DFT results

When the gas-phase reaction S(NEtMe)2 → S(NEtMe) + NEtMe is calculated with PBE0-D3(BJ), the reactant S-N distance to the leaving group is 1.676 Å, the total Wiberg-Mayer bond order to the leaving ligand is 0.96, the relaxed force constant of the dissociating bond is 327 N/m, the Σq_Bader over the atoms of the leaving ligand, reactant state is -0.45 e and the electronic dissociation energy to frozen fragments is 216 kJ/mol.